Within AM05, WMoPt2 (P4/mmm) (remark: doubtful: it includes the strain energy of another functional's geometry) is found to have a ΔE (vs. Pmm2 phase) of 65.01 meV atom⁻¹.